DFT results

- diffusion of the pair of substitutional Zr and a vacancy on Al sites along the Σ3 (112)[1-10] symmetric tilt grain boundary in CsCl-type IrAl: r2SCAN meta-GGA (remark: not checked against measurements) migration barrier (along [1-10]) 3.32 eV, migration barrier (along [11-1]) 4.10 eV, migration barrier in the easiest direction minus the bulk's -0.02 eV, migration barrier in the easiest direction minus the bulk's, plus the segregation energy -0.88 eV